At the r2SCAN level, Mo2SiO5 (C2/m) shows a V/N of 12.0 Å³/atom. At the r2SCAN+U level, trigonal AlCrO₃ (P321) shows a V/N of 9.1 Å³/atom. At the r2SCAN level, orthorhombic Ca₄O₃ (Pmmm) shows a V/N of 17.3 Å³/atom. At the r2SCAN level, Cd3IrO6 (R-3) shows a V/N of 13.3 Å³/atom. At the r2SCAN level, orthorhombic ScIn₃O₆ (Pcca) shows a V/N of 12.8 Å³/atom. According to r2SCAN+rVV10, Mg3SbO (Pm-3m) has a V/N of 16.8 Å³/atom. According to r2SCAN, rhombohedral Th₃Ga₂P₂ (R-3m) has a V/N of 24.0 Å³/atom. According to r2SCAN, rhombohedral Na₇TaO₆ (R3) has a V/N of 12.9 Å³/atom. At the r2SCAN level, monoclinic Ag₃InHfO₅ (Cc) shows a V/N of 14.9 Å³/atom. At the r2SCAN+rVV10 level, triclinic SiSO₄ (P1) shows a V/N of 12.5 Å³/atom. According to r2SCAN, corundum-type Co₂O₃ has a V/N of 8.4 Å³/atom. At the r2SCAN level, monoclinic Sr₅O₃ (P2₁/m) shows a V/N of 26.0 Å³/atom. According to r2SCAN, LiWSbO6 (P312) has a V/N of 12.2 Å³/atom. At the r2SCAN level, monoclinic SrLaAlTcO₆ (P2/m) shows a V/N of 11.7 Å³/atom. At the r2SCAN level, MnIr3 (I4/mmm) shows a V/N of 13.9 Å³/atom. At the r2SCAN+rVV10 level, cubic Pm₃TlC (Pm-3m) shows a V/N of 25.9 Å³/atom. At the r2SCAN+U level, cubic Cu₃MnO₄ (P-43m) shows a V/N of 11.6 Å³/atom. At the r2SCAN+rVV10 level, monoclinic BiAl₂Se₅ (C2/m) shows a V/N of 26.5 Å³/atom. At the r2SCAN level, Cs5AuSn4 (I-4) shows a V/N of 49.4 Å³/atom. According to r2SCAN+rVV10, tetragonal LaCuSiTe₄ (P4/nmm) has a V/N of 29.0 Å³/atom. According to r2SCAN+rVV10, hexagonal HgNiSe₂ (P6₃/m) has a V/N of 25.1 Å³/atom. According to r2SCAN+rVV10, Mg2Fe2Se5 (C2/m) has a V/N of 21.2 Å³/atom. According to r2SCAN, monoclinic Tl₂PoTe₃ (C2/m) has a V/N of 36.2 Å³/atom. At the r2SCAN+U level, triclinic LaMnRhO₄ (P-1) shows a V/N of 12.0 Å³/atom. According to r2SCAN+U, YFeSc2O6 (Ibca) has a V/N of 12.3 Å³/atom. At the r2SCAN level, trigonal Cs₂₀P₆SI₁₄ (P-3) shows a V/N of 51.8 Å³/atom. At the r2SCAN level, tetragonal TiCrIr₂ (I4/mmm) shows a V/N of 14.3 Å³/atom. At the r2SCAN level, tetragonal LuCrCoSi₂ (P4/nmm) shows a V/N of 15.0 Å³/atom. At the r2SCAN level, orthorhombic LaY₂AlO₆ (Cmc2₁) shows a V/N of 13.8 Å³/atom. According to r2SCAN+rVV10, triclinic CuInAlTe₄ (P-1) has a V/N of 30.9 Å³/atom. At the HSE06+D3 level, WOI2 (P-1) shows a V/N of 30.9 Å³/atom. At the r2SCAN+D4 level, tetragonal YSbSe (P4/nmm) shows a V/N of 25.1 Å³/atom.